Calculated properties

We ran HSE06 hybrid DFT on a (001)-cut slab of PbBa4At4 (about 11 Å thick (on the ordered crystal's own axes), with Br for the outermost At) and found that its computed electronic band gap is 0.93 eV. When the (100) surface of NaBGeO4 (I-4) (7.2 Å film) is calculated with r2SCAN meta-GGA, the computed electronic band gap is 3.41 eV. We ran BEEF-vdW on the (110) surface of Pt2Mg3Ba2 (C2/m) (4.0 Å film) and found that its computed electronic band gap is 0.00 eV. When a (001)-cut slab of GaHg2CsSe4 (about 9 Å thick (on the ordered crystal's own axes)) is calculated with r2SCAN meta-GGA, the computed electronic band gap is 2.05 eV.